Computed values

gas-phase reaction MoO2(tBu-amd)2 → MoO2(tBu-amd) + tBu-amd, tBu-amd: N,N'-di-tert-butylacetamidinato
functional: PBE0-D3(BJ)
shortest Mo-N distance to the leaving ligand in the reactant: 2.115 Å
longest Mo-N distance to the leaving ligand in the reactant: 2.303 Å
total Wiberg-Mayer bond order to the leaving ligand: 0.87
Bader charge on the leaving ligand in the reactant: -0.47 e
electronic dissociation energy to unrelaxed fragments: 406 kJ/mol